Simulation summary

When HfZrTiSSe₅ (P1) is calculated with HSE06+D3(BJ), the calculated band gap is 0.5 eV.
We ran M06-2X on TaPtAl (F4̄3m) (under uniaxial strain of -2.4% in the [110] direction) and found that its calculated band gap is 3.2 eV.
We ran LDA on Zr₂SSeTe₂ (P3m1) (1.5 GPa) and found that its volume is 24 Å³/atom.
We ran r²SCAN on Zr4NiCu (I422) (remark: without LO-TO splitting) and found that its highest zone-center phonon is 218 cm-1.